PBEsol predicts that ZnCdS$_{2}$ (space group P$\bar{4}$m2) (remark: doubtful) has a mean phonon thermal conductivity κ$_{ph}$ at a temperature of 300 K of 14.95 W m-1 K-1.

PBEsol gives Al2SbAs (space group P4/mmm) (+1.2% uniaxial strain along [110]) (remark: without LO-TO splitting) a highest phonon wavenumber at q = 0 (without LO–TO splitting) of 280 cm⁻¹.

PBEsol gives Ca$_{6}$S$_{5}$Se (space group C2/m) (at 2 GPa) a theoretical E$_{g}$^dir of 2.692 eV.

r2SCAN predicts that Bi2InS4Cl (space group C2/m) has a heat of formation of -0.70 eV per atom.

HSE06 gives SnGe$_{3}$Si (space group Imm2) a theoretical E$_{g}$^dir of 0.403 eV.

PBEsol predicts that In2Ga2As3Sb (space group R3m) has a theoretical bandgap of 0.00 eV.

PBEsol gives Si$_{4}$GeSn$_{3}$ (space group R3m) (biaxially strained by +2% in the (0001) plane) (remark: doubtful) a strain energy of 7.407 meV/atom.

PBEsol0 predicts that copper(I) tetrabromoaluminate (space group I$\bar{4}$) has a lowest zone-center optical phonon frequency (negative if imaginary) of 43.88 cm⁻¹.

RS-DDH predicts that half-Heusler ZrRhBi (under biaxial strain of +2% in the (001) plane, other dimensions fixed) has a theoretical bandgap of 1.09 eV.

LDA (VWN) gives LiBeP (space group P4/nmm) (uniaxial strain ∥ [001]: +0.75%) a conduction-band effective mass of 0.32 m0.

LAK predicts that orthorhombic cadmium stannate (+3.6% [001]/[010] shear strain) has a theoretical bandgap of 1.44 eV.

r2SCAN predicts that HfSb2 (space group P4/nmm) (+6.75% shear strain between [110] and [001]) has a theoretical bandgap of 0.00 eV.